First-principles data

[r2SCAN ΔSCF on r2SCAN+rVV10 geometries] Si(100)-(2×1), with one H on each dimer atom, surface Si atom (bonded to 3 Si, and to Hf of the adsorbate; 0.1 Å above the adsorbate-free surface's top heavy atom) beside the adsorbed product of the step Si-H* + HfI4 → Si-HfI3* + HI, coverage 0.85 per nm² (remark: its lab check passed, but had no case like this; the product may have lower forms): core-level Si 2p3/2 binding energy (from the vacuum level of the adsorbate-free surface, calibrated to one measured line) = 103.61 eV, core-level Si 2p3/2 binding-energy shift (relative to the substrate's own line) = -0.24 eV, initial-state part of the Si 2p3/2 shift (relative to the substrate's own line) = -0.26 eV, final-state (screening) part of the Si 2p3/2 shift (relative to the substrate's own line) = 0.02 eV